Simulation summary

amorphous Sb–Te–Se–S (19 at.% Sb, 28 at.% Te, 22 at.% Se and 31 at.% S); DFT (r2SCAN) (remark: a learned potential made the glass); static k value 22.8
amorphous Ge–Sb–Te (14 at.% Ge, 36 at.% Sb and 50 at.% Te); r2SCAN with HSE06's shift (remark: a learned potential made the glass; this method failed a lab check: Tauc gap, between like materials); calculated Tauc optical gap 0.527 eV
amorphous aluminum hafnium oxide (Hf/(Al+Hf) = 0.37); DFT (r2SCAN) (remark: a learned potential made the glass); static k value 11.5
amorphous Ga–Ge–Se–S (8 at.% Ga, 30 at.% Ge, 44 at.% Se and 18 at.% S); r2SCAN+D3 (remark: a learned potential made the glass); formation energy per atom -0.290 eV per atom